| Formula | Symmetry | Theory | Formation energy [eV per atom] |
|---|---|---|---|
| TmZn | Pm-3m, #221 | SCAN | -0.42 |